a-SnO2 | DD-PBE0 on r2SCAN+rVV10 cells (remark: a learned potential made the glass) | theoretical tail-to-tail band gap 2.80 eV
amorphous In-Al-Zn oxide (In:Al:Zn = 3:1:2) | DD-PBE0 (remark: a learned potential made the glass; not checked against measurements; larger cells give narrower gaps) | theoretical band gap counting localised tail states as part of the bands 3.38 eV
borophosphosilicate glass with three B and two P to 14 Si | HSE06 on r2SCAN+rVV10 cells (remark: the glass is a bond-switching model) | theoretical tail-to-tail band gap 7.01 eV
amorphous InGaZnO4 of low density (4.75 g/cm³) | HISS (remark: a learned potential made the glass; larger cells give narrower gaps) | theoretical band gap counting localised tail states as part of the bands 3.47 eV
a-Al3O3N | PBEsol on r2SCAN+rVV10 cells (remark: a learned potential made the glass) | theoretical tail-to-tail band gap 3.14 eV
amorphous In–Zn mixed oxide, In:Zn = 1:2 in at.% | HISS (remark: a learned potential made the glass; larger cells give narrower gaps) | theoretical band gap counting localised tail states as part of the bands 2.94 eV
amorphous SiBCN with 8% H | HSE06 on r2SCAN+rVV10 cells (remark: the glass is a bond-switching model) | theoretical tail-to-tail band gap 3.32 eV